Computed values

amorphous phase of In-Ga-Zn-O with 2:3:1 cation stoichiometry, O atom (bonded to 1 Ga and 3 Zn at 1.88 to 2.11 Å), quenched structure 1, no defects; HSE06 on r2SCAN geometries (remark: such values missed their lab check; a learned potential made the glass); oxygen-17 quadrupolar coupling C_Q: -2.26 MHz
gas-phase dissociative electron attachment e⁻ + GeCl3(OtBu) → GeCl2(OtBu)⁻ + Cl; PBE0-D3(BJ)//ωB97X-D3(BJ) (remark: not checked against measurements); reaction threshold energy from thermochemistry at 0 K: 0.48 eV
InGaZnO4 (amorphous), O atom (bonded to 1 In and 3 Zn; 2.59 Å from the defect) at an O vacancy (charge 0; the missing O was bonded to 2 In, 1 Ga and 1 Zn; nearest metals In at 2.1 Å, Zn at 2.2 Å, In at 2.3 Å, Ga at 2.4 Å and Zn at 3.3 Å); HSE06 on r2SCAN geometries (remark: such values missed their lab check; a learned potential made the glass); oxygen-17 quadrupolar coupling C_Q: -2.00 MHz
amorphous phase of In-Ga-Zn-O with 1:1:2 cation stoichiometry, In atom (bonded to 5 O; 3.28 Å from the defect) at interstitial H (charge +1; as a hydroxyl; nearest metals Ga at 2.4 Å, Ga at 2.6 Å, In at 2.8 Å, Zn at 3.1 Å and In at 3.3 Å); LAK on r2SCAN geometries (remark: such values missed their lab check, which had only other elements; a learned potential made the glass); ¹¹⁵In NQCC (C_Q): -124 MHz
Be-doped rutile TiO2 with 1 Be replacing Ti and 2 interstitial H per 8 formula units, most stable configuration found, cell and ions fully relaxed, P1 symmetry, ideal rutile axes (a ≤ b); PBEsol on r2SCAN+rVV10 geometries (remark: not checked against measurements; the rutile cell is partly reconstructed); mean Born effective charge Z*aa of Ti: 5.58 e; average Z*bb(Ti): 5.68 e; average c-axis Born charge of titanium: 6.38 e; mean Born effective charge Z*aa of Be: 2.47 e; average Z*bb(Be): 1.85 e; average c-axis Born charge of beryllium: 2.26 e
ordered Hf0.5Zr0.5O2 in P21, No. 4, carbon substituting for hafnium (C_Hf), ordered alloy; r2SCAN with HSE06 band edges (remark: the host's gap may be too narrow; the carriers probably lie mostly on the host's atoms); (0/2-) defect level above the top of the valence band: 4.11 eV; (0/2-) defect level below the bottom of the conduction band: 1.60 eV
initially bare Si0.5Ge0.5(100), with buckled dimers (p(2×2)), after adsorbing 8.2 Br per nm², periodic surface cell, 1.23 nm² in area; r2SCAN+rVV10 (remark: a rebuilt layer, which a real surface needn't reach; one random arrangement of the alloy; this method missed its lab check on level shifts); valence band maximum of the slab's upper half relative to vacuum: -5.79 eV; LUMO level of the upper half of the slab relative to vacuum: -4.85 eV
antiparallel bilayer of GaSe midway between AbbA BaaB and AbbA CbbC stacking, stacking order: bottom → top, anions: uppercase; rev-vdW-DF2 (remark: not checked against measurements; sensitive to the choice of valence shells); energy relative to AbbA BaaB stacking: 12.61 meV per unit cell; van der Waals gap (distance between facing atomic planes): 3.334 Å